the VSi$_2$/InAlP$_2$(110) interface was studied in r²SCAN with HSE06 band edges (remark: this method failed a lab check: a barrier's change between two contacts on one III–V crystal; this method failed a lab check: a barrier's change between two nitrides or other such compounds on Si or Ge), where its electron barrier equals 1.00 eV and its hole barrier equals 1.23 eV.
P21/m MoTe2(001) on R-3 BaSnF6(11-20) was studied in r²SCAN+rVV10 with HSE06 band edges (remark: this method failed a lab check: a barrier's change between two metals on one substrate), where its electron barrier equals 1.45 eV and its hole barrier equals 6.30 eV.
Within r²SCAN+rVV10 with HSE06 band edges, hexagonal AuSn(10-11) deposited on orthorhombic Ca$_2$Ge(100) (remark: this method failed a lab check: a barrier's change between two metals on one substrate) is found to have an electron barrier of 0.53 eV and a hole barrier of 0.17 eV.
Within r²SCAN with HSE06 band edges, the YPd$_3$/ZnO(0001) interface (remark: this method failed its lab check) is found to have an electron barrier of 0.26 eV and a hole barrier of 2.24 eV.
Within r²SCAN with HSE06 band edges, the Ti$_2$Cu$_3$/AlP(001) interface (remark: this method failed its lab check) is found to have an electron barrier of 0.57 eV and a hole barrier of 1.69 eV.
V2B3 on GaP(110) was studied in r²SCAN with HSE06 band edges (remark: this method failed its lab check), where its electron barrier equals 1.06 eV and its hole barrier equals 1.18 eV.
Within r²SCAN+rVV10 with HSE06 band edges, fcc Ni(110) deposited on tetragonal GeO$_2$(100) (remark: this method failed a lab check: a barrier's change between two metals on one substrate) is found to have an electron barrier of 0.82 eV and a hole barrier of 2.93 eV.
the ScNiSi/3C-SiC(100) interface was studied in r²SCAN with HSE06 band edges (remark: this method failed its lab check), where its electron barrier equals 0.37 eV and its hole barrier equals 1.85 eV.